First-principles data

Pd₂Si (P-62m, no. 189), free-standing (11-20) nanofilm (thickness 0.32 nm), 5 atomic layers, unlike faces with the top one Pd-terminated and cut 0.44 Å above the next Pd layer | PBEsol on rescaled r2SCAN geometries (remark: not checked against measurements) | excess energy over the bulk crystal (0 K): 0.935 eV/atom | excess energy per nominal surface area (0 K): 1.74 J/m²
Os (P63/mmc), free-standing 1.65 nm diameter [10-10] nanowire, 72 atoms per repeat | DFT-r2SCAN (remark: not checked against measurements) | excess energy over the bulk crystal (0 K): 0.849 eV/atom | excess energy per nominal surface area (0 K): 3.99 J/m²